compound, symmetry, functional, theoretical E_gap [eV]
HfWC2, P63/mmc, DFT-PBEsol, 0.00